[LDA] krutaite (copper diselenide), (001)-oriented surface, 12.1 Å film: surface formation energy = 0.36 J m⁻²
[PBEsol] hexagonal close-packed magnesium metal(10-10), 16.5 Å film: surface formation energy = 0.71 J m⁻²; vs experiment: Mg (P63/mmc): mean surface energy 0.79 J/m²
[PET-MAD-S 1.6 (machine-learned potential)] ordered Sc0.5In0.5N(11-20) (P3m1, trigonal), 3.5 Å film: surface formation energy = 1.45 J m⁻²
[PBE] GaAl2P3(11-20) (P3m1, trigonal), 7.7 Å film (remark: doubtful: it includes the strain energy of another functional's geometry): surface formation energy = 0.83 J m⁻²